Calculated properties

According to hybrid DFT (HSE06), Pb2Ge2STe3 (R3m) has a calculated band gap of 1.0 eV.
As measured, Cu2O (Pn-3m) at ambient pressure has a band gap of 2.0 eV (0 K). According to HISS, cuprite (Cu2O) (at 2 GPa) has a calculated band gap of 2.8 eV.
According to HISS, monoclinic CsAgPdO2 (C2/m, monoclinic) (on the lattice of CsKPdO2) has a calculated band gap of 1.2 eV.
According to hybrid DFT (HSE06), orthorhombic MgSiAsP (I2_12_12_1, orthorhombic) has a calculated band gap of 1.9 eV.